First-principles data

Compound, Symmetry, Case, Functional, Remark, Result
CaPb4S5, No. 87, "neutral Pb_i center, 30-atom host supercell", AM05, doubtful, calculated width of the largest electronic gap close to EF 0.394 eV
ZrCo3Si2, C2/m, "neutral H interstitial, 36-atom cell, from the pure elements", HSE06, doubtful: it includes the strain energy of another functional's geometry, E_f -0.26 eV
Ta3Nb4C7, No. 166, -, optPBE-vdW, doubtful: it includes the strain energy of another functional's geometry, heat of formation -0.67 eV atom⁻¹
Mn3Sn, -, "(10-10)-oriented film, ~9 Å thick, outermost Sn replaced by Pb", PBEsol, doubtful, magnetic moment 0.80 μB/atom
MoNiAu2, No. 99, "(1 1 0) surface, slab thickness = 5.8 Å", r2SCAN, -, mean nearest-neighbour (NN) spacing 2.605 Å; distance between the top and bottom atomic planes of the slab 4.215 Å; separation of the closest pair of atoms 2.398 Å
SrCa2Au, No. 123, -, PBEsol, -, density of states N(E) averaged over approximately EF ± 0.4 eV 0.880 states/eV per atom
IrRh4Al5, No. 123, "(1 1 0) surface, slab thickness = 8.4 Å", r2SCAN, -, specific surface energy 2.07 J m⁻²
rhombohedral Sb, -, "Hf_Sb center, 1 in every 54 substituted", r2SCAN, doubtful, density of states N(E) averaged over approximately EF ± 0.4 eV 0.267 states/eV per atom
YSc4, I4/m, "(110) surface, 10.4 Å film", HSE06, doubtful: it includes the strain energy of another functional's geometry, specific surface energy 1.27 J m⁻²
LaAu4ZnAl2, No. 166, "Cu_Zn center, 1 in every 4 substituted", MACE-MPA-0 (machine-learned potential), -, substitutional energy 0.24 eV
KPtF6, No. 166, "(11-20) surface, slab thickness = 7.6 Å", r2SCAN+D3(BJ)+SOC, -, calculated band gap 0.00 eV
CsKIn2Pb2, No. 99, "Sr_K center, 1 in every 4 substituted", r2SCAN, doubtful, density of states N(E) averaged over approximately EF ± 0.4 eV 0.206 states/eV per atom
Zr2Ta2WC5, No. 8, "neutral V_Zr center (site 1 of 2), 30 atoms per supercell, pure elements as reference", vdW-DF2, doubtful: it includes the strain energy of another functional's geometry, E_f 3.59 eV
PtPdNi2, No. 166, -, PBEsol+DMFT, -, highest long-lived on-site d-electron moment in the paramagnetic (PM) phase 0.527 μ_B; largest instantaneous d-shell magnetic moment 1.067 μ_B
Cu2HgSnS2Te2, No. 5, "neutral V_Hg center, 32-atom host supercell", r2SCAN, -, average outward breathing displacement of the defect's nearest neighbours -0.202 Å; maximum host-atom displacement Δr_max 0.350 Å
Zr3Nb2N5, No. 12, "(1 0 0) surface, slab thickness = 13.8 Å", r2SCAN+SOC, -, work function 4.54 eV
CuAg5As2S8, No. 5, -, HSE06, -, calculated band gap 1.45 eV
HfPtPd2, No. 63, "neutral V_Pd center, 32 atoms per supercell, pure elements as reference", r2SCAN, -, E_f 2.00 eV
LaPd2Sn2, C2/m, "(010) surface, 13.6 Å film", r2SCAN, -, calculated band gap 0.00 eV
CsRbZn2P2, No. 164, "(11-20) surface, slab thickness = 10.2 Å", PET-OMAD-S (machine-learned potential), -, specific surface energy 0.43 J m⁻²
TiTa2Nb6, No. 12, -, r2SCAN+SOC, -, density of states N(E) averaged over approximately EF ± 0.4 eV 1.337 states/eV per atom
BaSrSnO4, No. 36, -, rigid-ion Morse (force field), doubtful, VRH shear modulus G 52.15 GPa; Young's modulus E in the Hill approximation 134.1 GPa; max. Γ phonon freq. (computed cell) 835.3 cm⁻¹; ΔH_mix relative to Sr2SnO4 (Cmce) and Ba2SnO4 (Cmce) 8.949 meV per atom; Poisson's ratio from the Hill-averaged bulk and shear moduli 0.286; isotropic aggregate VP 5.318 km s⁻¹
SrZn3, Pmmn, "(100) surface, 8.6 Å film", r2SCAN, -, density of states N(E) averaged over approximately EF ± 0.2 eV 0.533 states/eV per atom
Co3NiCu4, No. 42, -, EAM (force field), -, VRH shear modulus G 62.42 GPa; Young's modulus E in the Hill approximation 163.0 GPa; max. Γ phonon freq. (computed cell) 299.7 cm⁻¹; ΔH_mix relative to NiCu (Pmma) and CoCu (Pmma) 0.413 meV per atom; Poisson's ratio from the Hill-averaged bulk and shear moduli 0.306; isotropic aggregate VP 5.019 km s⁻¹
LuCoH3, Cmcm, "neutral Co vacancy, 30-atom cell, from the pure elements", PET-OMat-S (machine-learned potential), -, E_f 1.11 eV
Ag2ZnIn2S5, No. 8, "(0 1 0) surface, slab thickness = 7.9 Å", HSE06, -, calculated band gap 2.04 eV
TiMo2AlC2, P63/mmc, -, PET-OMat-S (machine-learned potential), -, C44 139.7 GPa; Poisson's ratio from the Hill-averaged bulk and shear moduli 0.251
Si3CGe2, No. 8, -, r2SCAN, -, lattice parameter a 12.11 Å; cell parameter along the b axis 3.659 Å; c lattice constant 5.172 Å
SnGeC4Si2, No. 82, -, HSE06, -, calculated band gap 2.34 eV
MnFe3CoPd2Ni, No. 12, -, HSE06, "doubtful: the run may have ended in a false, metastable or unconverged electronic or spin state", density of states N(E) averaged over approximately EF ± 0.4 eV 0.323 states/eV per atom; near-EF spin polarization -41.02 %
HfWO5, No. 9, "Ta_W center, 1 in every 4 substituted", r2SCAN, -, calculated width of the largest electronic gap close to EF 2.208 eV; calculated energy separation between the highest filled and lowest empty states 0.644 eV
Fe4Pt5Ni, P4/mmm, -, PBEsol, -, lattice parameter a 2.685 Å; c lattice constant 18.45 Å